Computed values

crystal  symmetry  method  result
BaPbSiO3(SeO3)  P1, triclinic  DFT (r2SCAN)  ΔHf -2.18 eV/atom
AgSnSbSe3  P3m1, trigonal  r²SCAN+rVV10  V/N 24.7 Å^3/atom